| Formula | Space group | Case | Method | Remark | Result |
|---|---|---|---|---|---|
| baddeleyite-type hafnium dioxide | - | substitutional Ir on the Hf site, M_tot = 0 μ_B at q = -1, M_tot = 1 μ_B at q = -2 | HSE06 hybrid DFT | a lower electronic state was found; one charge is never the lowest (negative U); one vibration describes it poorly; from an extrapolated curve; such values missed their lab check | Huang–Rhys factor in charge state -2, starting from the geometry of charge state -1 100 |
| α-aluminium oxide | - | Co at an interstitial site, M_tot = 0 μ_B at q = -1, M_tot = 1 μ_B at q = -2 | HISS | a lower electronic state was found; one vibration describes it poorly; such values missed their lab check | Huang–Rhys factor in charge state -1, starting from the geometry of charge state -2 81; effective vibrational energy ħΩ of the charge -1 state along the -1/-2 configuration coordinate 37 meV; effective vibrational energy ħΩ of the charge -2 state along the -1/-2 configuration coordinate 42 meV |
| beta-Si3N4 | P63/m | Sb on Si's site, net spin 1 μB at charge -2 and 0 μB at charge -3 | DD-r²SCAN | it has rearranged away from the named sites; one vibration describes it poorly; such values missed their lab check | Huang–Rhys factor in charge state -2, starting from the geometry of charge state -3 36; effective vibrational energy ħΩ of the charge -2 state along the -2/-3 configuration coordinate 41 meV; Huang–Rhys factor in charge state -3, starting from the geometry of charge state -2 23; effective vibrational energy ħΩ of the charge -3 state along the -2/-3 configuration coordinate 46 meV; FWHM at 0 K of the luminescence from hole capture by a centre of charge -3 0.47 eV |
| InGaZnO4 | P2/m | Sn on In's site next to a vacancy of O, with its cations ordered, on the In site with 6 O neighbours at a mean 2.19 Å and the O site with 1 Ga + 3 In neighbours at a mean 2.15 Å, net spin 0 μB at charge +3 and 1 μB at charge +2, in a metastable form at charge +2 | HISS | one charge is never the lowest (negative U); the pair isn't bound at some charges; one vibration describes it poorly; from an extrapolated curve; such values missed their lab check | Huang–Rhys factor in charge state +2, starting from the geometry of charge state +3 45 |
| α-quartz silicon dioxide | No. 154 | Si monovacancy, spin-polarized, total moment 0 μB at charge state 0 and 1 μB at charge state -1, not the lowest-energy structure but a metastable one at charge state -1 | DD-r²SCAN | a lower electronic state was found; one charge is never the lowest (negative U); one vibration describes it poorly; such values missed their lab check | Huang–Rhys factor in charge state 0, starting from the geometry of charge state -1 57; effective vibrational energy ħΩ of the charge 0 state along the 0/-1 configuration coordinate 75 meV; effective vibrational energy ħΩ of the charge -1 state along the 0/-1 configuration coordinate 20 meV |
| wurtzite zinc(II) oxide | No. 186 | substitutional Rh on the Zn site, M_tot = 2 μ_B at q = +1, M_tot = 3 μ_B at q = 0 | HISS | a lower electronic state was found; one vibration describes it poorly; such values missed their lab check | Huang–Rhys factor in charge state +1, starting from the geometry of charge state 0 34; effective vibrational energy ħΩ of the charge +1 state along the +1/0 configuration coordinate 40 meV; Huang–Rhys factor in charge state 0, starting from the geometry of charge state +1 57; effective vibrational energy ħΩ of the charge 0 state along the +1/0 configuration coordinate 40 meV |
| monoclinic ZrO2 | P21/c | Ru on Zr's site, net spin 1 μB at charge -3 and 0 μB at charge -4, in a metastable form at charge -3 | HSE06 hybrid DFT | one charge is never the lowest (negative U); a lower electronic state was found; one vibration describes it poorly; such values missed their lab check | Huang–Rhys factor in charge state -3, starting from the geometry of charge state -4 53; effective vibrational energy ħΩ of the charge -3 state along the -3/-4 configuration coordinate 28 meV; Huang–Rhys factor in charge state -4, starting from the geometry of charge state -3 51; effective vibrational energy ħΩ of the charge -4 state along the -3/-4 configuration coordinate 28 meV |
| α-germanium | - | native Ge interstitial, M_tot = 0 μ_B at q = +2, M_tot = 1 μ_B at q = +1 | HISS | one charge is never the lowest (negative U); one vibration describes it poorly; such values missed their lab check | Huang–Rhys factor in charge state +2, starting from the geometry of charge state +1 63; effective vibrational energy ħΩ of the charge +2 state along the +2/+1 configuration coordinate 17 meV; effective vibrational energy ħΩ of the charge +1 state along the +2/+1 configuration coordinate 11 meV |
| zinc-blende indium(III) phosphide | No. 216 | P monovacancy, M_tot = 1 μ_B at q = +2, M_tot = 0 μ_B at q = +1 | HISS | one charge is never the lowest (negative U); one vibration describes it poorly; from an extrapolated curve; such values missed their lab check | Huang–Rhys factor in charge state +2, starting from the geometry of charge state +1 110 |
| beta-gallia | - | C at an interstitial site, spin-polarized, total moment 0 μB at charge state 0 and 1 μB at charge state -1, not the lowest-energy structure but a metastable one at charge state 0 | HISS | a lower electronic state was found; one vibration describes it poorly; such values missed their lab check | Huang–Rhys factor in charge state 0, starting from the geometry of charge state -1 37; effective vibrational energy ħΩ of the charge 0 state along the 0/-1 configuration coordinate 52 meV; effective vibrational energy ħΩ of the charge -1 state along the 0/-1 configuration coordinate 62 meV |
| diamond cubic elemental silicon | No. 227 | Sb-vacancy complex, spin-polarized, total moment 1 μB at charge state 0 and 0 μB at charge state -1, not the lowest-energy structure but a metastable one at charge state 0 | DD-r²SCAN | the spin is unsure; may be a broken-symmetry spin state; it has rearranged away from the named sites; a lower electronic state was found; one vibration describes it poorly; such values missed their lab check | Huang–Rhys factor in charge state 0, starting from the geometry of charge state -1 28; effective vibrational energy ħΩ of the charge 0 state along the 0/-1 configuration coordinate 10 meV; Huang–Rhys factor in charge state -1, starting from the geometry of charge state 0 34; effective vibrational energy ħΩ of the charge -1 state along the 0/-1 configuration coordinate 16 meV; FWHM at 0 K of the luminescence from hole capture by a centre of charge -1 0.04 eV |
| wurtzite gallium(III) nitride | No. 186 | Ga monovacancy next to substitutional As on the N site, M_tot = 1 μ_B at q = 0, M_tot = 0 μ_B at q = -1 | HSE06 hybrid DFT | the same atoms are lower as another defect; it has rearranged away from the named sites; one vibration describes it poorly; one charge is never the lowest (negative U); such values missed their lab check | Huang–Rhys factor in charge state 0, starting from the geometry of charge state -1 65; effective vibrational energy ħΩ of the charge 0 state along the 0/-1 configuration coordinate 24 meV; Huang–Rhys factor in charge state -1, starting from the geometry of charge state 0 37; effective vibrational energy ħΩ of the charge -1 state along the 0/-1 configuration coordinate 21 meV; FWHM at 0 K of the luminescence from hole capture by a centre of charge -1 0.30 eV |
| zinc-blende Si0.5Ge0.5 | - | Si monovacancy next to substitutional Ga on the Si site, ordered-alloy cell, N↑ − N↓ equivalent to 1 μB with defect charge 0 and 0 μB with defect charge -1 | HISS | the same atoms are lower as another defect; the spin is unsure; may be a broken-symmetry spin state; one vibration describes it poorly; such values missed their lab check | Huang–Rhys factor in charge state 0, starting from the geometry of charge state -1 19; effective vibrational energy ħΩ of the charge 0 state along the 0/-1 configuration coordinate 9 meV; Huang–Rhys factor in charge state -1, starting from the geometry of charge state 0 27; effective vibrational energy ħΩ of the charge -1 state along the 0/-1 configuration coordinate 10 meV; emission FWHM at 0 K for electron capture in charge state 0 0.08 eV; FWHM at 0 K of the luminescence from hole capture by a centre of charge -1 0.03 eV |
| wurtzite AlN | P63mc | interstitial C, net spin 0 μB at charge +2 and 1 μB at charge +1, in a metastable form at charge +2 | r2SCAN meta-GGA | one vibration describes it poorly; such values missed their lab check | Huang–Rhys factor in charge state +2, starting from the geometry of charge state +1 13; effective vibrational energy ħΩ of the charge +2 state along the +2/+1 configuration coordinate 86 meV; Huang–Rhys factor in charge state +1, starting from the geometry of charge state +2 15; effective vibrational energy ħΩ of the charge +1 state along the +2/+1 configuration coordinate 92 meV |
| 4H-carborundum | - | Ag at an interstitial site, M_tot = 0 μ_B at q = +1, M_tot = 1 μ_B at q = 0 | HISS | one charge is never the lowest (negative U); one vibration describes it poorly; from an extrapolated curve; such values missed their lab check | Huang–Rhys factor in charge state 0, starting from the geometry of charge state +1 67 |
| HfZrO4 | Pc | Pt on Hf's site, net spin 1 μB at charge -3 and 0 μB at charge -4 | HISS | it has rearranged away from the named sites; one charge is never the lowest (negative U); one vibration describes it poorly; such values missed their lab check | Huang–Rhys factor in charge state -3, starting from the geometry of charge state -4 100; effective vibrational energy ħΩ of the charge -3 state along the -3/-4 configuration coordinate 14 meV; Huang–Rhys factor in charge state -4, starting from the geometry of charge state -3 74; effective vibrational energy ħΩ of the charge -4 state along the -3/-4 configuration coordinate 19 meV |